First-principles data

| Formula | Symmetry | System | Theory | Remark | Result |
|---|---|---|---|---|---|
| ordered Al0.25Ga0.75SCl | Cm | - | rVV10 | without LO-TO splitting | highest-frequency Γ mode without LO–TO splitting 516 cm-1 |
| PbCa2NP | P4/mmm | - | PBEsol+D3(BJ) | - | density of states within about 0.2 eV of the Fermi energy 0.224 states/eV per atom |
| BiSb3P4Se4 | P1 | same cell size and shape as BiSb3P4S4 | rVV10 | - | modulus of rigidity (Hill average) 14.09 GPa; E_Hill 36.26 GPa; ν (Hill average) 0.287 |
| CeCu2Si2 | I4/mmm | pressure: 12 GPa | r2SCAN | doubtful | density of states within about 0.2 eV of the Fermi energy 0.740 states/eV per atom |